ordered Ta0.5Nb1.5Ni (Amm2) / r2SCAN / longest center-to-vertex distance in the Ni coordination polyhedron 2.847 Å
Pb2SnSe3 (Pmmn) / HSE06 / volume per atom 28.7 Å^3/atom